DFT results

According to ωB97M-V//ωB97X-D3(BJ), the capture of a free electron by vapor-phase CF3SO3H with dissociation to SO2(OH)⁻ + CF3 (parent molecule: trifluoromethanesulfonic acid) (remark: not checked against measurements) has a thermochemical onset at 0 K of -0.35 eV.
At the ωB97M-V//ωB97X-D3(BJ) level, the gas-phase dissociative electron attachment e⁻ + IrMeF2 → IrMeF⁻ (rearranged) + F (remark: not checked against measurements; unsure, as CCSD(T) disagrees; a ground state's spin is unsure) shows a thermochemical onset at 0 K of 2.45 eV.
According to r²SCAN-D4//ωB97X-D3(BJ), the formation of the NF2⁺/Cl⁻ ion pair in electron collisions with free NF2Cl molecules (remark: not checked against measurements) has a thermochemical onset at 0 K of 9.58 eV.
At the r²SCAN-D4//ωB97X-D3(BJ) level, the gas-phase dissociative ionization e⁻ + ZrH2F2 → ZrHF2 + H⁺ + 2 e⁻ (remark: not checked against measurements) shows a thermochemical onset at 0 K of 16.67 eV.
According to ωB97M-V//ωB97X-D3(BJ), the gas-phase dissociative ionization e⁻ + Sb(NMe2)2 → Sb(NMe2)⁺ + NMe2 + 2 e⁻ (remark: not checked against measurements) has a thermochemical onset at 0 K of 8.92 eV.
At the PBE0-D3(BJ)//ωB97X-D3(BJ) level, the gas-phase dissociative ionization e⁻ + InMe2F → InMeF⁺ + CH3 + 2 e⁻ (remark: not checked against measurements) shows a thermochemical onset at 0 K of 9.74 eV.
At the PBE0-D3(BJ)//ωB97X-D3(BJ) level, the gas-phase ion-pair formation e⁻ + SeI3 → SeI2⁺ + I⁻ + e⁻ (remark: not checked against measurements) shows a thermochemical onset at 0 K of 5.98 eV.
According to B2GP-PLYP-D3(BJ)//ωB97X-D3(BJ), the capture of a free electron by vapor-phase GaH2(OH2) with dissociation to GaH2⁻ + H2O (remark: not checked against measurements) has a thermochemical onset at 0 K of -0.71 eV.
At the r²SCAN-D4//ωB97X-D3(BJ) level, the gas-phase ion-pair formation e⁻ + Hf(MeCp)(NMe2) → Hf(NMe2)⁺ + MeCp⁻ + e⁻ (remark: not checked against measurements; a ground state's spin is unsure) shows a thermochemical onset at 0 K of 8.47 eV.
At the r²SCAN-D4//ωB97X-D3(BJ) level, the gas-phase dissociative electron attachment e⁻ + SbFBr2 → SbBr2⁻ + F (remark: not checked against measurements; a ground state's spin is unsure) shows a thermochemical onset at 0 K of 2.55 eV.
At the CCSD(T)//ωB97X-D3(BJ) level, the gas-phase dissociative electron attachment e⁻ + As(OMe) → As⁻ + OCH3 (remark: not checked against measurements) shows a thermochemical onset at 0 K of 1.93 eV.
According to r²SCAN-D4//ωB97X-D3(BJ), the gas-phase dissociative electron attachment e⁻ + AlMe2(GeH3) → AlMe(GeH3) + CH3⁻ (remark: not checked against measurements) has a thermochemical onset at 0 K of 3.31 eV.